DFT results

* Sn3S2Se4 [No. 156], Vac(Se)⁰ (site 4 of 4), 36-atom supercell, elemental reference states: BLYP+D3(BJ) (remark: doubtful: it includes the strain energy of another functional's geometry) formation enthalpy 1.40 eV
* Ba2NbTiO6 [No. 123], P(O) (next to 2 Ti), substitution level 1/24: LDA density of states within about 0.4 eV of the Fermi energy 0.185 states/eV per atom
* PtS2 (platinum disulfide) [No. 164], atomically thin sheet, 2 ML: HSEsol electron affinity (EA) 4.69 eV
* chalcopyrite MgSiN2 [I-42d], (110) surface, 8.1 Å film: PBEsol computed band gap 2.54 eV [lab value: bulk MgSiN2 (Pna21): band gap = 5.6 eV (X-ray emission and absorption)]
* MoAlB MAB phase(001) surface, film thickness 6.2 Å: PBEsol surface energy γ 3.05 J/m2
* HgMg4Te5(100) surface [No. 82], film thickness 20.4 Å: PBEsol VBM depth below vacuum 5.55 eV
* ScInN2(001) surface [No. 141], film thickness 9.1 Å: LAK electron affinity (EA) 3.18 eV
* Ta2V3Si(10-10) surface [No. 194], film thickness 8.4 Å: PBEsol workfunction 4.38 eV
* villiaumite (sodium fluoride), (001) facet, film thickness 11.7 Å: PBEsol electron affinity (EA) 0.96 eV
* Sc3AlGa2N6 [C2/m]: PBE crystallographic density Dx 5.109 g cm⁻³, ⟨dNN⟩ 2.145 angstrom, lattice parameter a 5.396 angstrom, length of lattice vector b 9.341 angstrom, unit-cell edge length c 5.286 angstrom, β (conventional cell) 109.9 deg
* HgZn3S2Se2 [Pmm2]: HSE06 computed largest gap near EF 1.703 eV, computed electronic gap between occupied and empty levels 1.703 eV
* CsRbSnBr3I3 [C2]: PBEsol (remark: doubtful: the gap is so narrow that the bands may be inverted) electron band mass 0.22 m₀
* A-type yttrium oxide: HSE06@PBE computed band gap 5.96 eV [lab value: Y2O3 (Ia-3): band gap = 5.5 eV]
* Pd3Pt3Ga2 [No. 69]: PBEsol (remark: doubtful) density of states within about 0.4 eV of the Fermi energy 0.726 states/eV per atom
* Pd7PtGe4Si4 [No. 6]: r2SCAN (remark: doubtful: it includes the strain energy of another functional's geometry) alloy formation enthalpy from the Pm parent compounds Pt2GeSi and Pd2GeSi -4.781 meV atom⁻¹
* Ni2GaSb(100) surface [No. 31], film thickness 7.3 Å: PBEsol density of states within about 0.2 eV of the Fermi energy 0.748 states/eV per atom
* PdSeS [No. 19], Se(S)⁰, 24-atom host supercell: PBEsol computed electronic gap between occupied and empty levels 0.000 eV
* Mn2FeCo3P3 [No. 38]: PET-OMat-S (machine-learned potential) S-wave velocity of the polycrystalline material 3.472 km s⁻¹, Debye temperature from elastic constants 516.7 K
* NbWSe4 [No. 187], Sb(W), substitution level 1/4: GFN1-xTB (tight binding) (remark: doubtful: it relaxed to a cell whose proportions differ from the given one's by over 8%) density of states within about 0.4 eV of the Fermi energy 0.715 states/eV per atom
* M-yttrium tantalate(010) surface, film thickness 5.5 Å: PBEsol electron affinity (EA) 2.97 eV
* W2MoC3 [No. 187], P(C) (next to 6 W), substitution level 1/12: r2SCAN density of states within about 0.4 eV of the Fermi energy 0.154 states/eV per atom
* AlAs (aluminum arsenide), (110)-oriented slab, ~8 Å thick, outermost As replaced by Sb: HSE06 computed band gap 1.15 eV
* MnCoP [No. 62], S(P), 12.5% S doping: PBEsol density of states within about 0.4 eV of the Fermi energy 0.519 states/eV per atom, spin polarization P close to the Fermi level -23.40 %, total spin magnetic moment of the cell 23.31 Bohr magnetons, largest local magnetic moment (spin contribution) 2.550 Bohr magnetons
* TiGe2O6 [No. 5]: PBE V/N 16.1 Å³/atom
* Al4P3As [Cm], (010) surface, 5.9 Å film: PBEsol ⟨dNN⟩ 2.358 angstrom, film thickness t from the outermost nuclear positions 4.478 angstrom, smallest interatomic separation 2.324 angstrom
* vacancy-ordered double perovskite Cs2SnCl6 [Fm-3m], (110) surface, 7.3 Å film: PBEsol surface energy γ 0.09 J/m2
* hcp scandium(10-10) surface, film thickness 17.2 Å: LDA (remark: doubtful: it includes the strain energy of another functional's geometry) surface energy γ 1.34 J/m2
* Ga3AsPN [No. 4]: PET-OMat-S (machine-learned potential) V/N 18.0 Å³/atom
* NbS2 (niobium disulfide) [No. 136], (100) facet, film thickness 12.0 Å: LDA workfunction 5.72 eV
* Cd5S3Se2 [No. 160], In(Cd) (site 1 of 5), 20% In doping: PBEsol computed electronic gap between occupied and empty levels 0.000 eV
* BiSb (bismuth antimonide) [No. 160], (11-20) facet, film thickness 6.6 Å: PBEsol electron affinity (EA) 4.15 eV
* CuPt-ordered InGaAs2 [R3m], (11-20) surface, 8.3 Å film: PBE (remark: doubtful: it includes the strain energy of another functional's geometry) surface energy γ 0.43 J/m2